Computed values

Within WC, Cr5Al (P4/mmm) (remark: doubtful) is found to have a net magnetization of 0.5 μB/atom. Within PET-MAD-S 1.6 (machine-learned potential), monoclinic MgIn2 (C2/c) (remark: doubtful) is found to have a volume per atom of 24 Å3/atom. Within vdW-DF-cx, cubic Co4N (Pm-3m) is found to have a net magnetization of 1.2 μB/atom. Within LDA, hexagonal ZrAuAl (P6_3/mmc) (remark: doubtful: it includes the strain energy of another functional's geometry) is found to have a ΔE_f of -0.7 eV/atom. Within r2SCAN+rVV10, monoclinic PdTeSe (P2_1/c) (-0.8% uniaxial deformation along [010]) (remark: without LO-TO splitting) is found to have a top zone-centre optical mode of 232 1/cm. In experiments on unstrained SnS2 (CdI2 type (C6), P-3m1), the smallest direct gap is 2.88 eV (direct transition, optical absorption). 4H-SnS2 (+1.5% [1-100]/[11-20] shear strain) was studied in HSE06+D3, where its theoretical minimum direct band gap equals 2.522 eV, its strain energy equals 0.816 meV per atom and its shear stress σ_s equals 0.729 GPa. Ba3Zn2Sb4 (C2/m) was studied in r²SCAN, where its lowest zone-center optical phonon frequency (negative if imaginary) equals 49.32 1/cm. Within HSE06, monoclinic MgCdZnTeSe2 (Pm) (remark: doubtful: it includes the strain energy of another functional's geometry) is found to have a mixing energy relative to MgCdZnTe3 and MgCdZnSe3 in the R3m structure of 11.62 meV per atom. Within LDA, tetragonal CaPtNiSi2 (I-4m2) is found to have an average DOS within approximately ±0.2 eV of the Fermi level of 0.563 states/eV per atom. Tl3TeBr (C2/m) (-3% biaxial strain in the (100) plane) was studied in PBEsol, where its lowest zone-center optical phonon frequency (negative if imaginary) equals 14.76 1/cm. tetragonal TiNbAl2 (P4/mmm) was studied in RPA@r2SCAN, where its ΔE_f equals -0.4 eV/atom. Within r²SCAN, ZnO (-1% uniaxial deformation along [11-20]) is found to have a ⟨ε_⊥⟩ of 0.365 %. Within r2SCAN+rVV10, orthorhombic MnPt5 (Cmmm) is found to have a ΔE_f of -0.4 eV/atom. Within SG4, monoclinic NbP2 (C2/m) is found to have a volume per atom of 15 Å3/atom. CaLaAu2 (Fm-3m) was studied in r2SCAN+rVV10, where its volume per atom equals 25 Å3/atom. Measurements on CuGaSe2 (chalcopyrite, I-42d) find a band gap of 1.68 eV. CuAu-type CuGaSe2 was studied in GW (G0W0@r2SCAN), where its theoretical minimum direct band gap equals 0.507 eV. Within PBEsol, rhombohedral LiNbTeO6 (R3) is found to have an average electron effective mass of 0.67 m_e. Within r²SCAN, tetragonal LiSr2AsO (P4/mmm) is found to have a ΔE_f of -1.9 eV/atom. Within MACE-MPA-0 (machine-learned potential), Pb3GeO6 (R-3) (remark: without LO-TO splitting) is found to have a top zone-centre optical mode of 601 1/cm. Within r2SCAN+rVV10, trigonal W3Se4Te2 (P-3m1) is found to have a volume per atom of 22 Å3/atom. Within WC, cubic PtAg3 (Pm-3m) is found to have a ΔE_f of 0.0 eV/atom. Within r²SCAN, orthorhombic Mg2PN3 (Cmc2_1) (biaxial ε_∥ = +1%, (100) plane) (remark: without LO-TO splitting) is found to have a top zone-centre optical mode of 997 1/cm. Within PBEsol+U, rhombohedral Sc2ZnSnO6 (R3) is found to have an average electron effective mass of 0.44 m_e. orthorhombic CsAuCaTe2 (Cmme) was studied in HSE06 (remark: without LO-TO splitting), where its top zone-centre optical mode equals 227 1/cm.